DFT results

Li-Y-Sn-Bi compound LiYSnBi [P4/nmm], wavelength: 1550, thickness: 10 / DFT (r2SCAN) / lowest of the three principal plasma energies: 2.43 eV / middle principal plasma frequency normalised by the highest: 1 / optical reflectivity at a wavelength of 1550 nm: 77 % / −ε′/ε″ (1550 nm): 1.57 / CIE L*: 68 / a*: 1
Zr7I6Br8 [R3], temperature: 900, bands: hse06, carriers: holes, doping: 19 / AMSET without the carriers' screening of phonons (r2SCAN's bands fitted to HSE06's, with spin-orbit coupling) / AMSET-calculated hole mobility μh at 900 K: 169 cm² V⁻¹ s⁻¹ / AMSET-calculated p-type mobility at 900 K along the axis with the second-highest mobility: 253 cm² V⁻¹ s⁻¹ / fraction of hole scattering due to polar phonons in the pure crystal at 900 K: 65 % / intrinsic hole–polar-phonon scattering rate at 900 K: 9.6 per ps / μh (p = 10¹⁹ cm⁻³, 900 K, AMSET): 58 cm² V⁻¹ s⁻¹ / AMSET electrical conductivity at 900 K for a hole concentration of 10¹⁹ cm⁻³: 93 S/cm
magnesium gallium oxide Mg5Ga6O14 [P-1], temperature: 300 / DFT (r2SCAN) / κL along the highest-κ direction at 300 K (r2SCAN, BTE): 12.36 W/m-K / direction-averaged phonon thermal conductivity of the isotopically pure crystal at 300 K from the Boltzmann transport equation with r2SCAN: 11.55 W/m-K / four-phonon contribution to the total scattering rate of heat-carrying phonons at 300 K (BTE, r2SCAN): 3.8 % / r2SCAN BTE mean free path Λ50 at 50% thermal conductivity accumulation at 300 K: 100.9 nm / lattice thermal conductivity along the a axis at 300 K from the Boltzmann transport equation with r2SCAN: 12.21 W/m-K / b-axis κl at T = 300 K obtained by solving the BTE with the r²SCAN functional: 10.20 W/m-K
C20H56Br [C2], wavelength: 633, thickness: 10 / r2SCAN, for the best-conducting or the mean polarisation / first plasmon energy Ep (best-conducting or mean polarisation): 2.17 eV
CsCl-type RuSi [Pm-3m] / phonons alone in r2SCAN, at 300 K / electron MFP at 300 K (r²SCAN, incl. SOC correction if any): 44.1 nm / phonon contribution to the electrical resistivity at 300 K: 4.55 μΩ cm
beryllium phosphide Be3P2 [Cmmm], carriers: holes / hybrid DFT (HSE06) / minimum effective mass of holes over all directions at the HSE06 level: 0.23 m_e / largest eigenvalue of the HSE06 hole effective mass tensor: 1.07 m_e / assured hole density-of-states effective mass (HSE06): 0.67 m_e / p-type Fermi surface complexity factor calculated with the HSE06 hybrid functional: 2.3 / assured Nv*K* for holes (HSE06): 2.3 / minimum vertical separation between the two highest valence bands near the VBM (HSE06): 0.02 eV
barium magnesium platinum oxide BaMgPt2O6 [Pnma], (100) facet / DFT (r2SCAN) / surface energy per unit area: 0.9 J m⁻²
molybdenum sulfide MoS3 [Ama2] / r2SCAN+rVV10 / ρ: 2.86 g/cm^3 / E_hull (compound itself excluded from the hull): 492 meV/atom / atomisation energy per atom: 4.06 eV per atom
WSb6O12 [R-3] / DFT (r2SCAN) / magnetic moment: 0.0 μB/atom
Ru2ZrSi [Fm-3m] / DFT (r2SCAN) / theoretical band gap: 0.4 eV
cobalt phosphide Co2P [Pnma], (101) facet / DFT (r2SCAN) / surface energy per unit area: 1.9 J m⁻²
KNaCu6S4 [R-3m], (0001) surface / DFT (r2SCAN) / surface energy per unit area: 0.3 J m⁻²